Q: What does DFT (r2SCAN) give for Au on C's site in 4H-SiC (P63mc) (4H polytype, hexagonal (h) C site, charge +3)?
A: The smallest eigenvalue of the on-site force-constant matrix of Au is 16.7 eV/Å², the on-site force constant of Au along the intermediate principal axis is 16.7 eV/Å² and the largest eigenvalue of the on-site force-constant matrix of Au is 17.0 eV/Å².

Q: What does DFT (r2SCAN) give for the point defect Au$_{\mathrm{Si}}$ in zinc-blende GeSi (ordered model, charge -1) (remark: rough, as its electronic state depends on the k-points; sensitive to a small gap between the defect's levels)?
A: The smallest eigenvalue of the on-site force-constant matrix of Au is 7.3 eV/Å², the on-site force constant of Au along the intermediate principal axis is 11.1 eV/Å² and the largest eigenvalue of the on-site force-constant matrix of Au is 11.2 eV/Å².

Q: What does hybrid DFT (HSE06) give for the point defect Au$_{\mathrm{i}}$ in diamond cubic elemental silicon (Fd-3m) (charge +1) (remark: from a small supercell, whose images affect the defect strongly; rough, as an atom is too loosely held to be harmonic)?
A: The smallest eigenvalue of the on-site force-constant matrix of Au is 1.0 eV/Å², the on-site force constant of Au along the intermediate principal axis is 11.7 eV/Å² and the largest eigenvalue of the on-site force-constant matrix of Au is 11.7 eV/Å².

Q: What does DFT (r2SCAN) give for Au on Sn's site in rutile SnO2 (P42/mnm) (charge +1)?
A: The smallest eigenvalue of the on-site force-constant matrix of Au is 37.6 eV/Å², the on-site force constant of Au along the intermediate principal axis is 40.9 eV/Å² and the largest eigenvalue of the on-site force-constant matrix of Au is 52.1 eV/Å².

Task: estimate the DFT (r2SCAN) result for Au on Al's site in wurtzite AlN (P63mc) (charge +1, 3 unpaired electrons).
Answer: smallest eigenvalue of the on-site force-constant matrix of Au 9.9 eV/Å², on-site force constant of Au along the intermediate principal axis 9.9 eV/Å² and largest eigenvalue of the on-site force-constant matrix of Au 10.1 eV/Å²

Q: What does DFT (PBEsol) give for the point defect Au$_{\mathrm{Al}}$ in α-aluminium oxide (R-3c) (charge -2, Au relaxed off the site)?
A: The smallest eigenvalue of the on-site force-constant matrix of Au is 6.0 eV/Å², the on-site force constant of Au along the intermediate principal axis is 16.0 eV/Å² and the largest eigenvalue of the on-site force-constant matrix of Au is 16.0 eV/Å².

Q: What does DFT (r2SCAN) give for Au on Zn's site in ZnInGaO4 (R3m) (ordered model, charge +1)?
A: The smallest eigenvalue of the on-site force-constant matrix of Au is 8.1 eV/Å², the on-site force constant of Au along the intermediate principal axis is 30.8 eV/Å² and the largest eigenvalue of the on-site force-constant matrix of Au is 33.6 eV/Å².

Task: estimate the DFT (r2SCAN) result for the point defect Au$_{\mathrm{C}}$ in carbon (C) (Fd-3m) (neutral, 3 unpaired electrons).
Answer: direction-independent on-site spring constant k of gold 41.2 eV/Å²